Computed values

LDA gives ScIn₄N₅ (I4̄m2, #119) a mean electron effective mass of 0.09 m_e.
MGGAC gives Al3AsSb2 (Imm2) a mean electron effective mass of 0.37 m_e.
GGA-PBEsol predicts that Mg₂Cd₃ZnSe₆ (C222, #21) has a mean electron effective mass of 0.11 m_e.
r²SCAN predicts that SnPb₄SeTe₄ (C2/m, #12) (remark: doubtful) has a mean electron effective mass of 0.15 m_e.
r²SCAN predicts that lithium niobate-type magnesium metatitanate (remark: doubtful) has a mean electron effective mass of 1.87 m_e.
WC gives K₂Ta₂SeS₃ (P3m1, #156) a mean electron effective mass of 0.74 m_e.
GGA-PBEsol predicts that SrCa₂O₃ (P3̄m1, #164) has a mean electron effective mass of 0.53 m_e.
GGA-PBEsol gives RbCsZn₂As₂ (P3̄m1, #164) a mean electron effective mass of 0.04 m_e.
r²SCAN gives SnSbO₂I (I4mm, #107) a mean electron effective mass of 0.30 m_e.
r2SCAN-L gives CaZn₃S₄ (Amm2, #38) a mean electron effective mass of 0.20 m_e.
r²SCAN predicts that BeCd2Zn5Se8 (R3m) has a mean electron effective mass of 0.13 m_e.
LDA gives gallium tantalate (Cmmm, #65) a mean electron effective mass of 0.62 m_e.
GGA-PBEsol predicts that Sr2GaNbO6 (I4/m) (remark: doubtful) has a mean electron effective mass of 1.57 m_e.
SCAN predicts that ScSbO₄ (Cmmm, #65) has a mean electron effective mass of 0.36 m_e.
PBEsol+D3(BJ) gives MgZn2SSe2 (I-4m2) a mean electron effective mass of 0.14 m_e.
mBEEF gives CsLiAg₂Br₄ (I222, #23) a mean electron effective mass of 0.55 m_e.